compound, symmetry, method, result
Sr3Mn2Cu2As4, P-3m1, HSE06, computed least direct gap 1.27 eV
ordered Cs0.5K1.5TlCl3, C2/m, HSE06, computed least direct gap 5.06 eV; computed band gap with spin-orbit coupling 4.83 eV; computed least direct gap with spin-orbit coupling 4.83 eV